Simulation summary

DFT (r2SCAN) gives YSc2Ir9 (space group R-3m) a ratio of absorption cross-section to particle volume for a small sphere suspended in water at wavelengths of 400 to 700 nm of 11 μm²/μm³ and a ratio of absorption cross-section to particle volume for a small sphere suspended in water at wavelengths of 700 to 1350 nm of 2.9 μm²/μm³. r²SCAN+rVV10 gives rhombohedral Ba3GdLuS6 (space group R-3c, no. 167) an avg. Bader vol. (Ba) of 26.7 Å³, an avg. Bader vol. (Gd) of 17.9 Å³, an avg. Bader vol. (Lu) of 13.1 Å³ and an avg. Bader vol. (S) of 31.3 Å³. r²SCAN+rVV10 gives rhombohedral Rb4Sc3UTe8 (space group R-3m, no. 166) a Rb 4p electron count per atom (filled states) of 6.0, a centroid of the occupied Rb 4p PDOS (E_VBM = 0) of -12.54 eV, a Sc 3d electron count per atom (filled states) of 1.6, a centroid of the occupied Sc 3d PDOS (E_VBM = 0) of -2.98 eV, a U 6d electron count per atom (filled states) of 2.1 and a U 5f electron count per atom (filled states) of 3.2. DFT (r2SCAN) gives tetragonal MgNbRh2 (space group I4/mmm, no. 139) an interband part of Im ε(ω) at a photon energy of 3 eV of 26 and an interband part of Im ε(ω) at a photon energy of 5 eV of 9.9.